{"formula": "CHC adlayer on the Ru(0001) surface", "case": "supercell area of 1.02 nm²", "xc": "rev-vdW-DF2", "remark": "at best metastable in rev-vdW-DF2", "work function Φ at 9.8 nm⁻² [eV]": 3.81, "mean Bader charge per adsorbate at 9.8 per nm² [e]": -0.52}
{"formula": "pair of neutral Cr and In atoms in vacuum", "case": "lowest state found, E_int/V_nn, with V_nn the nuclear repulsion energy", "xc": "scalar-relativistic r2SCAN", "remark": "not checked against measurements", "screening function φ(0.25 Å)": 0.175, "screening function φ(0.3 Å)": 0.135, "screening function φ(0.35 Å)": 0.106, "screening function φ(0.4 Å)": 0.0848, "screening function φ(0.45 Å)": 0.0689, "screening function φ(0.5 Å)": 0.0567}
{"formula": "hexagonal tantalum mononitride", "sg": "P-6m2", "case": "suspended 0.99 nm diameter [10-10]-oriented nanowire, modeled as a periodic Ta18N18 cell of 36 atoms", "xc": "r2SCAN", "remark": "not checked against measurements; magnetic here, unlike the bulk, perhaps spuriously", "excess energy with respect to bulk at 0 K [eV per atom]": 0.967, "excess energy normalized by the nominal surface area at 0 K [J/m²]": 3.54}
{"formula": "dissociative electron ionisation of isolated AlCl3(CO) (products: AlCl3, CO⁺, 2 e⁻)", "xc": "PBE0-D3(BJ)//ωB97X-D3(BJ)", "remark": "not checked against measurements", "reaction threshold energy from thermochemistry at 0 K [eV]": 14.54}
{"formula": "near-interface Si dangling bond with three C back-bonds at Al2O3/4H-SiC(0001)", "case": "0.9 Å into the 4H-SiC from interface 1, the Si face, (0001), of 4H-SiC against Al2O3, total charge +1, reaction: among the atoms of Si-H + H in a bond of the channel, a step that breaks C-H, Si-H and Al-O and forms O-H", "xc": "HISS", "remark": "one path at one site in one model; a more direct path may be much lower; an end point may not be fully relaxed; more than one step, with one saddle converged; the path dips below its end; not checked against measurements", "activation energy of the reverse reaction [eV]": 1.78}
{"formula": "amorphous oxide with a metal composition of In:Ga:Zn = 5:1:3", "case": "O atom (bonded to 3 In and 1 Zn; 3.67 Å from the defect) at interstitial H (charge +1; as a hydroxyl; nearest metals Zn at 2.3 Å, In at 2.6 Å, In at 2.7 Å, In at 2.8 Å and In at 2.9 Å)", "xc": "LAK on r2SCAN geometries", "remark": "such values missed their lab check; a learned potential made the glass", "¹⁷O quadrupole coupling C_Q (eQV_zz/h) [MHz]": 3.63}
{"formula": "(101)-oriented α-cristobalite SiO2 with 4.9 × 10¹⁴ single ≡Si-OH groups per cm²", "case": "ordered monolayer of the aminosilane C10H16F9NSi (O-H* + R-SiMe2(NMe2) → O-SiMe2R* + HNMe2, R = 1H,1H,2H,2H-perfluorohexyl), packing density 2.45 molecules/nm², 2 per supercell", "xc": "optB88-vdW on rev-vdW-DF2 geometries", "remark": "this kind of calculation missed its lab check; such changes were mostly too negative", "work function change upon coating (vacuum level shift, no band bending) [eV]": 0.17}
{"formula": "underdense amorphous InGaZnO4 of density 5.53 g/cm³", "case": "O atom (bonded to 3 In and 1 Zn at 2.04 to 2.28 Å), sample 4, generated by quenching, no defect introduced", "xc": "HSE06 on r2SCAN geometries", "remark": "such values missed their lab check; a learned potential made the glass", "¹⁷O quadrupole coupling C_Q (eQV_zz/h) [MHz]": 3.64}
{"formula": "otherwise H-terminated 4H-SiC(000-1)", "case": "reaction H2(g) + Cl* → H* + HCl(g) (exchange with a surface group; the two bonds swap partners) at a surface C atom, C-H at a neighbouring site, 0.98 nm² periodic surface cell", "xc": "r2SCAN+rVV10", "remark": "not checked against measurements", "E_a (relative to the adsorbed state) [eV]": 2.67, "transition-state energy relative to the separated reactants [eV]": 2.62, "activation energy of the reverse reaction starting from the adsorbed products [eV]": 3.46}
{"formula": "CO adsorbed on hydroxylated rutile SnO2(110), with 4.7 terminal OH and 4.7 bridging OH per nm²", "case": "coverage 0.78 per nm², reacted: CO2 (with O from the surface, unbound)", "xc": "r2SCAN+rVV10", "remark": "not checked against measurements; electrons probably enter the slab's conduction band, so it's sensitive to the cell and method; depends on the slab's thickness; other products may be lower", "reactive adsorption energy relative to the gas-phase molecule (negative = exothermic) [eV]": 0.36}
{"formula": "bare Cu(100)", "case": "ordered monolayer of the phosphonic acid C18H39O3P (R-PO(OH)2 → RPO3* + H2, R = octadecyl), 3.94 molecules per nm², 1 per cell", "xc": "rev-vdW-DF2", "remark": "not checked against measurements", "average reaction energy per adsorbate (uncoated surface and gas as reference, negative = favourable) [eV]": -2.69, "SAM formation energy per area vs the unfunctionalized surface and gas-phase precursor (favorable when negative) [eV/nm²]": -10.6, "substrate work function before coating [eV]": 4.82}
{"formula": "gas-phase DEA pathway of RuI2(CO)2 with RuI2(CO)⁻ as the ionic fragment and CO as the neutral fragment", "xc": "PBE0-D3(BJ)//ωB97X-D3(BJ)", "remark": "not checked against measurements", "reaction threshold energy from thermochemistry at 0 K [eV]": -1.28}